formula; space group; case; method; remark; net magnetic moment [μB/atom]
SrIrRhO6; P312; -; r2SCAN-L; -; 0.23
CeAu4Zn2; I4/mmm; -; WC; -; 0.00
Fe2BiSbO8; Immm; -; PBEsol+U; not the ground state; 0.83
TlMnSbI6; P312; (11-20) surface, d_slab = 15.0 Å; DFT (PBEsol); -; 0.56